Simulation summary

formula; symmetry; system; method; remark; result; expt.
IrNi; P4/mmm; on the lattice of CoNi; LDA; doubtful; "average DOS within approximately ±0.2 eV of the Fermi level 1.006 states/eV per atom; mean Fermi speed 4.408 10⁵ m/s"; -
orthorhombic FeCoPtNi; Pmmm; -; PET-OMat-S (machine-learned potential); -; "shear modulus (VRH average) 96.29 GPa; E_VRH 244.9 GPa"; -
monoclinic In₅GaNAs₅; Cm; -1.5% strain applied along the [001] axis; PBEsol; -; atomic volume 24.6 A^3/atom; -
tetragonal CdCoO₂; P4/mmm; -; RPBE; "not the ground state; doubtful: it includes the strain energy of another functional's geometry"; formation energy from the elements -0.48 eV per atom; -
trigonal Cs₂BaHfS₄; P-3m1; -; PET-OMat-S (machine-learned potential); -; "shear modulus (VRH average) 12.03 GPa; E_VRH 31.01 GPa; C11 44.66 GPa; C12 23.68 GPa; C13 10.87 GPa; C33 42.34 GPa"; -
monoclinic MgCd₂ZnTe₄; Pm; under 4.5 GPa pressure; r2SCAN; -; "a-axis lattice constant 7.636 Å; b-axis lattice constant 4.401 Å; lattice constant c 7.659 Å; mass density 5.647 g/cm3; average nearest-neighbour interatomic distance 2.658 Å; minimum first-shell coordination distance d_min of Zn 2.592 Å"; -
rhombohedral InMnBr₃; R3m; -; PBE; "not the ground state; doubtful"; electron effective mass m* 1.49 mₑ; -
silver; -; -; PBE; -; bulk modulus B0 93 GPa; bulk modulus = 102 GPa (fcc, 298 K, from elastic constants)
tetragonal KLaTi₂O₆; P4/mmm; -2.4% (001) biaxial strain, out-of-plane dimension fixed; AM05; doubtful; orientationally averaged effective hole mass (harmonic average) 1.129 mₑ; -
rhombohedral Sb₂MnFeO₆; R3; -; PBEsol; "not the ground state; doubtful"; net spin moment 0.70 μB per atom; -
Hg4Zn4S7Se; P3m1; -4.5% uniaxial strain along [0001], other dimensions held; PBE; -; "strain energy 17.23 meV atom⁻¹; uniaxial stress σ (positive in tension) -5.230 GPa"; -
Rb5Sr2As3; I4/mmm; on the lattice of K5Sr2As3; PBE; doubtful: the gap is so narrow that the bands may be inverted; orientationally averaged effective hole mass (harmonic average) 0.458 mₑ; -